Computed values

Q: What does AM05 give for CaCu5-type YCu5 (P6/mmm)?
A: The D(E) averaged from about 0.2 eV below to about 0.2 eV above EF is 0.502 states/eV per atom.

Task: estimate the rev-vdW-DF2 result for hcp Re (P63/mmc).
Answer: D(E) averaged from about 0.2 eV below to about 0.2 eV above EF 0.803 states/eV per atom

Task: estimate the WC result for CN2Zr3 (I4/mmm, no. 139).
Answer: D(E) averaged from about 0.2 eV below to about 0.2 eV above EF 0.270 states/eV per atom

Task: estimate the r2SCAN result for Cu (Fm-3m, no. 225) (+1.6% equibiaxial strain in (001), other strain components zero).
Answer: D(E) averaged from about 0.2 eV below to about 0.2 eV above EF 0.290 states/eV per atom, average band velocity magnitude at EF 11.33 10⁵ m/s, Drude plasma energy ħω_p averaged over directions 9.155 eV, bare in-plane plasma frequency ωp,ab 9.163 eV, c-axis Drude plasma frequency 9.139 eV and orientation-averaged ρλ product 6.710 10⁻¹⁶ Ω m²
When unstrained Cu (Fm-3m) is measured, the plasma energy is 8.4 eV (300 K, infrared Drude fit), the plasma energy is 9.3 eV (bulk, Drude parameter) and the plasma energy is 9.3 eV (bulk).

Q: What does PBEsol give for TiWAl2 (P4/mmm)?
A: The D(E) averaged from about 0.2 eV below to about 0.2 eV above EF is 0.669 states/eV per atom, the average band velocity magnitude at EF is 3.453 10⁵ m/s, the stiffness matrix element C11 is 328.2 GPa, the stiffness matrix element C12 is 50.96 GPa, the stiffness matrix element C13 is 110.2 GPa and the stiffness matrix element C33 is 232.1 GPa.

Q: What does LDA give for GeHfN2 (P-6m2, no. 187) (remark: doubtful)?
A: The D(E) averaged from about 0.2 eV below to about 0.2 eV above EF is 0.246 states/eV per atom and the average band velocity magnitude at EF is 2.380 10⁵ m/s.

Q: What does PBE give for NiRu (P4/mmm)?
A: The D(E) averaged from about 0.2 eV below to about 0.2 eV above EF is 1.379 states/eV per atom and the average band velocity magnitude at EF is 3.713 10⁵ m/s.

Q: What does r2SCAN give for LiNbO3-type LiO3Os (R3c, no. 161)?
A: The D(E) averaged from about 0.2 eV below to about 0.2 eV above EF is 0.528 states/eV per atom.